## BaFe<sub>4</sub>O<sub>7</sub> [P6<sub>3</sub>/m], uniaxial strain ε = +0.75% along [1-100]
HSE results
remark: not the ground state
maximum local spin moment: 4.210 μB
energy relative to the unstrained structure: 0.349 meV/atom
longitudinal stress in uniaxial tension (+) or compression (−): 1.089 GPa

## CaHF [P-43m]
HSE06+BSE results
median energy of optical transitions: 7.514 eV